DFT results

hydroxylated anatase TiO2(001), with 4.7 terminal OH per nm², O atom (in C4H11O3Ti; bonded to C and Ti, and to Ti of the surface) of the adsorbed product of the step O-Ti(OEt)3* + H2O → O-Ti(OH)(OEt)2* + EtOH (earlier: Ti(OEt)4 monomer binds at O-H and loses OEt as EtOH), coverage 0.78 per nm² | PBEsol ΔSCF on r2SCAN+rVV10 geometries (remark: its lab check passed, but had no case like this; the real surface's full reconstruction is left out; the product may have lower forms) | EB(O 1s) (adsorbate-free surface E_vac = 0, calibrated to one experimental line) 537.05 eV | O 1s relative binding energy (substrate line set to zero) 1.37 eV
amorphous InGaZnO4 with 6.9 OH per nm², surface O atom (bonded to 2 Ga, and to Sn of the adsorbate; 1.6 Å below the adsorbate-free surface's top heavy atom) beside the adsorbed product of the step O-SnBr3* + H2O → O-SnBr2(OH)* + HBr (earlier: SnBr4 binds at O-H and loses Br as HBr), coverage 0.86 per nm² | r2SCAN ΔSCF on r2SCAN+rVV10 geometries (remark: its lab check passed, but had no case like this; one small patch, and a learned potential made the glass; the surface is metastable, as it has a lower form; the product may have lower forms) | EB(O 1s) (adsorbate-free surface E_vac = 0, calibrated to one experimental line) 535.62 eV | O 1s relative binding energy (substrate line set to zero) 1.07 eV | initial-state contribution to the O 1s core-level shift relative to the substrate peak 0.58 eV | final-state (screening) contribution to the O 1s binding energy shift from the substrate line 0.49 eV